Formula  Space group  Functional  Result
AuPtRhBa6  No. 163  DFT (r2SCAN)  PDOS(EF) of barium 5d orbitals per eV per atom of Ba 0.56; PDOS(EF) of rhodium 4d orbitals per eV per atom of Rh 0.13; PDOS(EF) of platinum 5d orbitals per eV per atom of Pt 0.047; PDOS(EF) of gold 5d orbitals per eV per atom of Au 0.014
Ca3La5Te8  R-3m  r²SCAN+rVV10  NN Ca–Te separation 3.16 Å; NN La–Te separation 3.21 Å